Calculated properties

## Sc4Ag4Al3In [Imm2]
PET-OMat-S (machine-learned potential) results
energy of formation: -0.37 eV/atom